Computed values

FeBa₂Ge₂O₇ (No. 113), calculated at 300 K
functional: r2SCAN+U
lattice thermal conductivity within one 100 nm grain (a): 1.2 W/(m K)
lattice thermal conductivity within one 100 nm grain (b): 1.2 W/(m K)
lattice thermal conductivity within one 100 nm grain (c): 0.94 W/(m K)

PdLi₂P₂O₇ (No. 74), calculated at 300 K
functional: r2SCAN meta-GGA
lattice thermal conductivity within one 100 nm grain (a): 3.4 W/(m K)
lattice thermal conductivity within one 100 nm grain (b): 5.1 W/(m K)
lattice thermal conductivity within one 100 nm grain (c): 2.3 W/(m K)